Calculated properties

O diffusion along the coincidence interface of Rh(111) with N-terminated TiN(111), matched at 16:13 surface cells, rotated by 13.9°, TiN strained by -0.4% and -0.4% | r2SCAN (remark: this method missed its lab check; an idealized interface) | energy penalty for substitutional occupancy by O relative to its most stable state there 0.00 eV
hydrogen-passivated Si(111) surface with one H per outermost Si atom, C atom (in C3H7O; bonded to H, O and 2 C) of reacted acetone (turned into C3H7O (with H from the slab, on Si)), coverage 0.87 per nm² | r2SCAN ΔSCF on r2SCAN+rVV10 geometries (remark: not checked against measurements; other products may be lower) | core-level C 1s binding-energy shift (relative to C bonded to O and 2 C in gaseous acetone) -2.73 eV | initial-state part of the C 1s shift (relative to C bonded to O and 2 C in gaseous acetone) -0.58 eV | final-state (screening) part of the C 1s shift (relative to C bonded to O and 2 C in gaseous acetone) -2.15 eV
sapphire (Al2O3), Al-site Mg (Mg_Al), charge +1, spin 1, about C1 symmetry, nucleus: Al with 6 O at 1.83 to 1.99 Å, 6.6 Å from the atom with the most spin | PBEsol on HSE06 geometries (remark: the isotropic part lacks core polarization) | isotropic component of the aluminum-27 hyperfine interaction -7.72 MHz | axial part b of the aluminum-27 hyperfine interaction (A∥ = A_iso + 2b) 0.19 MHz
parallel bilayer of H-WTe2 on ZrS2 in AbC BcB stacking, sites lettered from the bottom, anions in capitals, strained to a common lattice | LDA (remark: not checked against measurements; rough, as the gap is nearly or fully closed) | vacuum-aligned VBM (upper-side vacuum) -5.049 eV | energy of the conduction band bottom with the top-side vacuum level set to zero -5.125 eV
initially bare Ru(0001), then modified (added Cl: 1.3 per nm²), recoil ejection of RuCl from the surface, kick along the outward normal to the group fragment of 1 Ru and 1 Cl as a whole with ligands that it shared with its neighbours, which has 9 Ru-Ru and 2 Cl-Ru bonds to the surface and whose Ru lies 1.95 Å below the highest atom, 0.76 nm² cell at 0 K, one trajectory after a recoil of 8.844 eV | r2SCAN molecular dynamics | magnetic moment within the fragment of 1 Ru and 1 Cl's atomic spheres (at 15.64 fs) 0.00 μB | magnetic moment within the fragment of 1 Ru and 1 Cl's atomic spheres (at 32.31 fs) 2.07 μB | magnetic moment within the fragment of 1 Ru and 1 Cl's atomic spheres (at 50.37 fs) 2.56 μB | magnetic moment within the fragment of 1 Ru and 1 Cl's atomic spheres (at 71.49 fs) 2.91 μB | magnetic moment within the fragment of 1 Ru and 1 Cl's atomic spheres (at 94.24 fs) 3.18 μB | magnetic moment within the fragment of 1 Ru and 1 Cl's atomic spheres (at 124.44 fs) 3.31 μB
bare Rh(111), band of the symmetric Rh-O stretch of OH bonded to three Rh (one mode per cell) at the reacting site after the step H2O → OH* + H* (H2O dissociates at a bond to H), 1.0 nm² cell | r2SCAN+rVV10 (remark: not checked against measurements; the product may have lower forms) | IR intensity per cell with the field normal to the surface 2.2 km/mol
sphalerite (ZnS), vacancy–Be complex (V_Zn–Be_Zn), in the lowest form on its migration path | PBEsol (remark: not checked against measurements) | lowest principal value of the elastic dipole tensor for q = -2, EF = E_VBM (positive = expansive) -11.2 eV | middle eigenvalue of the elastic dipole tensor, charge state -2, EF at the valence band maximum (positive for lattice expansion) -10.8 eV | largest principal elastic dipole component, q = -2, Fermi level referenced to and set at the VBM (positive sign for lattice dilation) -9.9 eV
amorphous InGaZnO_x (In/Ga/Zn molar ratio 1/3/2), 36 Ga atoms, defect-free, quenched sample 8 | LAK on r2SCAN geometries (remark: such values missed their lab check; a learned potential made the glass) | mean absolute ⁷¹Ga quadrupolar coupling constant C_Q over all sites 16.2 MHz | mean absolute ⁷¹Ga quadrupolar coupling constant C_Q over the 29 sites coordinated by 4 O atoms 17.0 MHz | mean absolute ⁷¹Ga quadrupolar coupling constant C_Q over the 7 sites coordinated by 5 O atoms 12.9 MHz
single W interstitial in borosilicate glass containing four B per 15 Si atoms, charge 0, mean over cells' lowest sites | DD-PBE0 on r2SCAN geometries (remark: not checked against measurements; the glass is a bond-switching model) | solution energy relative to a free W atom -1.40 eV
Ir in Fm-3m, Si on one Ir site paired with O displaced from the center of a second, vacant Ir site, 108-site supercell, 1.70 Å apart, on lattice sites 2.72 Å apart, sharing no host neighbours, O beside 2 Ir | PBEsol on rescaled r2SCAN geometries (remark: the same calculation in r2SCAN missed its lab check on indium's pairs in Cu and Ag; may include binding to the vacancy beside O; the interaction reaches far, so further shells and periodic images may matter) | binding energy Eb (positive values indicate an attractive interaction) 1.234 eV
Nb at the coincidence interface of Ru(0001) with β-Si3N4(0001), one solute atom per 1.58 nm², matched at 25:3 surface cells, rotated by 30°, Si3N4 strained by 2.6% and 2.6% | r2SCAN (remark: this method missed its lab check; an idealized interface, with no sites tried inside the Si3N4; the fracture surfaces are metastable) | solute-induced change in the work of separation per solute atom in the Rice-Wang model, solute on the Ru side after fracture (negative = embrittling) 0.63 eV | segregation-induced change in ideal work of fracture per unit area, solute ending up on the Ru fracture surface 0.06 J/m²
ordered Hf0.5Zr0.5O2 in Pc, Ta–Al complex (Ta_Hf–Al_Hf), polar orthorhombic phase, Hf and Zr in alternate (001) planes, charge +1, spin 1/2, about C1 symmetry, nucleus: Ta with 7 O at 1.92 to 2.28 Å, part of the defect, 4.18 Å from the atom with the most spin | PBEsol on HSE06 geometries (remark: transition-metal guests' couplings missed their lab check; the isotropic part lacks core polarization) | ¹⁸¹Ta anisotropic hyperfine parameter b (A∥ = a + 2b) 0.49 MHz
OH on Te's site in free-standing monolayer 2H-WTe2 | dielectric-dependent range-separated hybrid r2SCAN | highest thermodynamically stable charge state 1 e | lowest stable charge state -1 e
amorphous ternary oxide containing indium and gallium in a mole ratio of 1 to 5, O atom (neighbours Ga at 1.81 Å (which has 4 O), Ga at 2.03 Å (6 O), Ga at 2.05 Å (5 O), Ga at 2.19 Å (5 O); 2.34 Å from the defect) at an O vacancy (charge +2; the missing O was bonded to 3 Ga; nearest metals Ga at 2.1 Å, Ga at 2.5 Å, Ga at 2.8 Å, Ga at 3.1 Å and Ga at 3.2 Å), 1 eV broadening, energy scale calibrated to ZnO's measured peak | r2SCAN with a full core hole (remark: such values missed their lab check; a learned potential made the glass) | X-ray absorption onset E_onset at the O K edge (0.25 Mb criterion) 532.62 eV | centroid energy of the O K-edge absorption spectrum between 528 and 548 eV 538.85 eV | energy of the 1st of 2 peaks in the oxygen K-edge X-ray absorption spectrum 534.7 eV | energy position of oxygen K-edge XANES peak 2 of 2 539.7 eV
gaseous Al(OH2), name: aquaaluminium | PBE0-D3(BJ)//ωB97X-D3(BJ) (remark: not checked against measurements; a structure keeps a stray imaginary mode; the neutral has a lower form; this method's vertical and adiabatic electronic energies are in an impossible order, so at least one is poor) | EA_ad (rearranged anion structure) 2.66 eV
perovskite BaZrO3 with 2 Bi substituting for Ba and 1 Ba vacancy per 8 formula units, lowest arrangement found, stress-free, space group P4mm, pseudocubic axes a ≤ b ≤ c, single domain at 0 K and fixed strain | PBEsol (remark: not checked against measurements; the cell is polar, so this may be a frozen ferroelectric's response) | b-axis large-signal dielectric constant κ for a ±1 MV/cm field swing 31.9 | induced dipole moment per unit volume along b in a 1 MV/cm field 2.74 μC/cm2 | charged energy density for a b-axis field of 1 MV/cm 1.37 J/cm³
TiN(001)/a-Ta2O5/TiN(001) (+5.2 O/nm²), Ti atom (bonded to 1 O at 1.81 Å and 5 N at 2.04 to 2.23 Å; bonded to the added O; in the electrode's outer plane) at interstitial O (1.8 Å into the amorphous Ta2O5 from the electrode's outer plane) in a stack | LAK ΔSCF on r2SCAN geometries (remark: atoms' shifts narrowly missed their lab check; one small model of the interface; includes a wider rearrangement of the stack; atoms move off their sites) | Ti 2p core-level shift relative to the same atom in the defect-free structure 0.53 eV
amorphous ternary oxide containing indium and zinc in a mole ratio of 5 to 1, O atom (neighbours In at 2.04 Å (which has 5 O), In at 2.12 Å (5 O), In at 2.27 Å (6 O), Zn at 2.35 Å (5 O); 2.58 Å from the defect) at an O vacancy (charge +2; the missing O was bonded to 3 In and 1 Zn; nearest metals Zn at 2.1 Å, In at 2.4 Å, In at 2.5 Å, In at 2.6 Å and In at 3.1 Å) | r2SCAN (remark: not checked against measurements; a learned potential made the glass; without the cell's charged background, about 0.2 eV higher per unit of positive charge; with the core hole its sign may differ) | initial-state O 1s core-level shift (CLS) from the mean O binding energy in the defect-free film 0.18 eV | initial-state oxygen 1s core-electron binding energy minus that of the same atom without the defect 0.59 eV
O interstitial near the amorphous Al2O3/amorphous InGa3Zn2O8 interface, 0.2 Å into the amorphous InGa3Zn2O8 from interface 1, bonded to 1 O at charge +2, bonded to 2 Ga + 2 Zn at charge -2, Fermi level at the VBM of amorphous InGa3Zn2O8, against O2 molecules | HISS (remark: one site in one model; its depth differs with its charge; not checked against measurements) | E_form(q = -1) 3.84 eV | E_form(q = -2) 6.03 eV
AlOs in Pm-3m, Co diffusion via vacancies, on Os's site, paired with a vacancy of Os | PBEsol on r2SCAN geometries (remark: not checked against measurements) | impurity–vacancy binding energy (positive if attractive) 0.06 eV
amorphous SiO2 with 4.1 OH per nm², gain peak (mostly the O-H stretch of hydrogen-bonded OH bonded to Si; the lower in wavenumber of 2 such) in the infrared difference spectrum (after less before, reacting groups only, field normal to the surface, 20 cm-1 line width) of the step O-H* + O-Hf(C5H5)(NMe2)2* → (O)2Hf(C5H5)(NMe2)* + HNMe2 (earlier: HfCp(NMe2)3 binds at O-H and loses NMe2 as HNMe2), 1.5 nm² cell | r2SCAN+rVV10 (remark: such values missed their lab check in r2SCAN+rVV10; one small patch, and a learned potential made the glass; the product may have lower forms) | vibrational frequency in the harmonic approximation 3171 cm⁻¹
polar orthorhombic (Pca21) Hf0.5Zr0.5O2 with Ca on 3.12% of the cation sites and W on 3.12% of the cation sites, stress-free, one quasi-random Hf15Zr15CaWO64 cell, uniform polarization reversal with oxygen crossing the cation planes, through Pbcm | r2SCAN+rVV10 (remark: this method missed its lab check; real films switch at far lower fields) | homogeneous-switching coercive field from the path's steepest slope, forward 16.5 MV/cm | intrinsic Ec from the steepest slope of the path (backward) 17.1 MV/cm
reactant complex (RC) of Rh(Me-amd)(CO)2 + HI → RhH(Me-amd)I(CO)2, a gas-phase oxidative addition, singlet; Me-amd: N,N'-dimethylacetamidinate | PW6B95-D3(BJ)//ωB97X-D3(BJ) (remark: not checked against measurements) | enthalpy relative to the separated reactants at 298 K -35.7 kJ/mol
extra Sb atom in phosphosilicate glass with one P to eight Si, charge 0, mean over cells' lowest sites | PBEsol on r2SCAN geometries (remark: not checked against measurements; the glass is a bond-switching model; this method may prefer other sites) | E_sol (ref. bulk Sb) 2.82 eV | solution energy relative to a free Sb atom -0.28 eV
gas-phase dissociative electron attachment e⁻ + NbCl5(OMe2) → NbCl4(OMe2) + Cl⁻ | ωB97M-V//ωB97X-D3(BJ) (remark: not checked against measurements) | Eth (thermochemical, 0 K) -0.89 eV
Ga2O3 (amorphous), O atom (bonded to 3 Ga; 2.86 Å from the defect) at an O vacancy holding one H (charge +1; as H on metal; the missing O was bonded to 3 Ga; nearest metals Ga at 1.6 Å, Ga at 2.8 Å, Ga at 3.0 Å, Ga at 3.1 Å and Ga at 3.3 Å) | r2SCAN (remark: not checked against measurements; a learned potential made the glass; without the cell's charged background, about 0.2 eV higher per unit of positive charge; with the core hole its sign may differ) | initial-state O 1s core-level shift (CLS) from the mean O binding energy in the defect-free film 0.57 eV | initial-state oxygen 1s core-electron binding energy minus that of the same atom without the defect 0.40 eV
adsorbate-free Mo(110), band of the C-H stretch of CH3 bonded to Mo and Si (the highest in wavenumber of 3 such; 2 modes per cell) at the reacting site after the step SiHMe3 → SiMe3* + H*, 1.1 nm² cell | rev-vdW-DF2 (remark: such values missed their lab check in r2SCAN+rVV10; the product may have lower forms) | intensity-weighted harmonic frequency ΣI_iω_i/ΣI_i 2942 cm⁻¹
isolated Pt adatom at the B-type step (triangular microfacet) on Ag(111) | RPBE (remark: the same calculation in r2SCAN+rVV10 missed its lab check on barriers; the adatom is metastable, as it's lower once it enters or rearranges the surface) | activation energy for adatom hopping on the upper terrace 0.045 eV | hopping activation energy along the base of the step 0.446 eV | Ea for step descent by hopping (initial state at the upper step edge) 0.713 eV | ES barrier for descent by hopping, E_saddle(step) − E_saddle(terrace) 0.587 eV | activation energy for step descent via the exchange mechanism, starting at the upper edge 0.006 eV | ΔEES for the exchange mechanism, ETS(descent) − ETS(terrace) -0.120 eV
amorphous InGaZnO_x (In/Ga/Zn molar ratio 1/2/1), O atom (neighbours Ga at 1.94 Å (which has 5 O), Zn at 2.02 Å (4 O), Ga at 2.03 Å (4 O), In at 2.31 Å (4 O); 1.83 Å from the defect) at an O vacancy with one H 3.8 Å away (charge 0; as H on metal; the missing O was bonded to 1 In and 2 Ga; the metals nearest to the vacant site are In at 1.5 Å, Ga at 1.8 Å, Zn at 2.3 Å, Ga at 2.8 Å and Zn at 3.7 Å) | HSE06 on r2SCAN geometries (remark: not checked against measurements; a learned potential made the glass; this form is never the stable one in HSE06) | isotropic ¹⁷O hyperfine constant a_iso -41.9 MHz | principal ¹⁷O hyperfine coupling constant of smallest magnitude -28.1 MHz | intermediate-magnitude principal component of the oxygen-17 hyperfine interaction -28.3 MHz | ¹⁷O HFC tensor principal value of greatest magnitude -69.4 MHz
reaction Ni(CH2CHCH2)(Cp)* → Ni(cyclo[CCHCHCHCH])(CH2CHCH2)* + H* on Ni-terminated δ-Ni2Si(100) (axes b < a < c) precovered with 22.9 Ni per nm², 1.05 nm² cell | harmonic transition-state theory on r2SCAN+rVV10//rev-vdW-DF2 (remark: the same calculation in rev-vdW-DF2 missed its lab check on clean surfaces' barriers; may include the slab's own magnetism; the program warned about an electronic state; may be too fast, as any rise to the separated fragments isn't counted) | log10 of the fraction of gas-phase collisions with the surface that lead to reaction at 300 °C 0.0
reaction Sc(Me-amd)Cp2* → ScCp2* + Me-amd* on Sc/Si-terminated ScSi(010) (axes c < a < b), Me-amd: N,N'-dimethylacetamidinate | harmonic transition-state theory on optB88-vdW//rev-vdW-DF2 (remark: the same calculation in rev-vdW-DF2 missed its lab check on barriers) | log₁₀(k_−1/s⁻¹), reverse step, per site with θ = 1 for each reacting adsorbate, T = 300 °C 3.5 | log10 of the fraction of gas-phase collisions with the surface that lead to reaction at 300 °C 0.0
surface reaction Al(CH3)I2* → Al(CH3)I* + I* over θ-CuAl2(101) (Al/Cu termination) | harmonic transition-state theory on r2SCAN+rVV10//rev-vdW-DF2 (remark: the same calculation in rev-vdW-DF2 missed its lab check on barriers; the saddle has no imaginary mode on a rigid slab; the saddle is mainly another motion than the bond's breaking) | log₁₀ of the forward rate constant kf (s⁻¹) at 200 °C 12.2 | log₁₀ of the forward rate constant kf (s⁻¹) at 300 °C 12.2 | log₁₀ of the forward rate constant kf (s⁻¹) at 400 °C 12.2 | log₁₀(k_−1/s⁻¹), reverse step, per site with θ = 1 for each reacting adsorbate, T = 300 °C 9.7 | log10 of the fraction of gas-phase collisions with the surface that lead to reaction at 300 °C 0.0